First-principles data

AgBa2Br5 in C2/c was studied in DFT (PBEsol), where its electron effective mass m* equals 0.35 m_e.
Within DFT (PBEsol), ordered PbSi0.5Ge1.5 in Cm, #8 is found to have an atomic volume of 28 A^3/atom.
Rh4NiIrAl6 in I4/mmm, #139 was studied in DFT-LDA, where its atomic volume equals 13 A^3/atom.
Sc2HfN2 in Immm, #71 was studied in r2SCAN meta-GGA, where its a-axis lattice constant equals 3.197 Å, its b-axis lattice constant equals 4.482 Å, its D_calc equals 7.063 g cm⁻³, its mean nearest-neighbour (NN) spacing equals 2.212 Å and its average distance from Hf to its 4 nearest neighbors equals 2.245 Å.
Within DD-r2SCANH, Mg2CdZn3O6 in P3m1, #156 (+1.6% (10-10) biaxial strain, out-of-plane dimension fixed) is found to have a calculated min. direct gap of 3.765 eV.
Within SOGGA, ordered Mg0.25Hg0.75Se0.25Te0.75 in R3m, #160 ((0001)-plane biaxial strain: -0.8%) is found to have a minimum optical phonon frequency ω_min at the Γ point (imaginary modes negative) of 16.50 cm^-1.
Ba2Ga in I4/mcm was studied in DFT (PBEsol) (remark: without LO-TO splitting), where its highest phonon wavenumber at q = 0 (without LO–TO splitting) equals 107 cm^-1.
Within PBEsol+DMFT, TaNi2B4 in Immm is found to have a largest paramagnetic-state d-shell local moment at long times of 0.063 μ_B, a largest instantaneous d-shell magnetic moment of 1.058 μ_B and a ratio of the quasiparticle effective mass to the band mass of 1.179.